Calculated properties

We ran PET-MAD-S 1.6+D3(BJ) (machine-learned potential) on C substituting for Se in 2H-WSe2 (space group P63/mmc) (1 in 16) and found that its ΔE_sub is 2.87 eV.

We ran r²SCAN on a Cd_Al center in tetragonal CoAl2 intermetallic (space group P4/mmm, No. 123) (1 in 16) and found that its ΔE_sub is 1.18 eV.